Calculated properties

Calculations on Sr4Mg2In6Al7Cd [Amm2] (intermediate defect pair) with r2SCAN yield a near-Fermi-level density of states (DOS, window half-width ≈ 0.4 eV) of 0.252 states/eV per atom.
Calculations on RhCu [P4/nmm] with mBEEF yield a near-Fermi-level density of states (DOS, window half-width ≈ 0.4 eV) of 0.896 states/eV per atom.
With BEEF-vdW, we obtain for the Se_P defect in ordered Ba0.5Sr0.5PdP [P-3m1] (1 of 8 replaced) a near-Fermi-level density of states (DOS, window half-width ≈ 0.4 eV) of 0.528 states/eV per atom.
Calculations on a neutral Ar interstitial in BaOsFeO6 [P312] (27-atom cell) with MGGAC yield a near-Fermi-level density of states (DOS, window half-width ≈ 0.4 eV) of 0.346 states/eV per atom, a spin polarisation of the electronic states near the Fermi level of -60.69 %, a net spin magnetisation per cell of 6.003 Bohr magnetons and a maximum local spin moment of 1.421 Bohr magnetons.
With HSE06, we obtain for the Si_Sn defect (site 4 of 4) in intermetallic Au5Cu3Sn8 [P-3m1] (1 of 24 replaced) a near-Fermi-level density of states (DOS, window half-width ≈ 0.4 eV) of 0.301 states/eV per atom.
Calculations on the In_Mo defect in cesium molybdenum bromide (Cs2MoBr6) [Fm-3m] (1 of 4 replaced) with r2SCAN yield a near-Fermi-level density of states (DOS, window half-width ≈ 0.4 eV) of 0.295 states/eV per atom, a spin polarisation of the electronic states near the Fermi level of 90.69 %, a net spin magnetisation per cell of 5 Bohr magnetons and a maximum local spin moment of 1.407 Bohr magnetons.
With r2SCAN+SOC, we obtain for gold thallium antimonide (AuTlSb) [Pna21] a near-Fermi-level density of states (DOS, window half-width ≈ 0.4 eV) of 0.278 states/eV per atom.
With LDA, we obtain for Au substituting for Rh in Y2Ir3Rh [R-3m] (1 in 4) a near-Fermi-level density of states (DOS, window half-width ≈ 0.4 eV) of 0.735 states/eV per atom.
With PBEsol, we obtain for the Ge_As defect (4-fold site) in Mg4PbP2As2 [P4/mmm] (1 of 8 replaced) a near-Fermi-level density of states (DOS, window half-width ≈ 0.4 eV) of 0.447 states/eV per atom.
Calculations on the Cd_Au defect in intermetallic Be12Au [I4/mmm] (1 of 4 replaced) with HSE06 yield a near-Fermi-level density of states (DOS, window half-width ≈ 0.4 eV) of 0.207 states/eV per atom.
Calculations on the Ag_Sb[0] defect (site 3 of 3) in strontium palladium silver antimonide (Sr2PdAg3Sb4) [P-4m2] (supercell of 40 atoms) with r2SCAN+SOC yield a near-Fermi-level density of states (DOS, window half-width ≈ 0.4 eV) of 0.346 states/eV per atom.
Calculations on the O_i[0] defect in intermetallic RuPt [P4/mmm] (supercell of 32 atoms) with TM yield a near-Fermi-level density of states (DOS, window half-width ≈ 0.4 eV) of 1.345 states/eV per atom.
With TASK, we obtain for the Ge_Ni defect in CuAl2-type Ta2Ni (dopant: Ge, 12.5%) a near-Fermi-level density of states (DOS, window half-width ≈ 0.4 eV) of 0.748 states/eV per atom.
Calculations on the Co_Ni defect in cubic perovskite strontium nickelate (1 of 8 replaced) with HSE06 (remark: doubtful) yield a near-Fermi-level density of states (DOS, window half-width ≈ 0.4 eV) of 0.217 states/eV per atom, a spin polarisation of the electronic states near the Fermi level of 84.24 %, a net spin magnetisation per cell of 5 Bohr magnetons and a maximum local spin moment of 3.186 Bohr magnetons.
Calculations on the Pt_Ir defect in intermetallic Ti2CrIr [P4/mmm] (1 of 8 replaced) with PBEsol yield a near-Fermi-level density of states (DOS, window half-width ≈ 0.4 eV) of 0.828 states/eV per atom, a spin polarisation of the electronic states near the Fermi level of -3.87 %, a net spin magnetisation per cell of 0.664 Bohr magnetons and a maximum local spin moment of 0.111 Bohr magnetons.
Calculations on the Co_Ni defect in intermetallic ScTiIrNi [F-43m] (1 of 8 replaced) with PBEsol yield a near-Fermi-level density of states (DOS, window half-width ≈ 0.4 eV) of 0.860 states/eV per atom, a spin polarisation of the electronic states near the Fermi level of 1.05 % and a maximum local spin moment of 0.808 Bohr magnetons.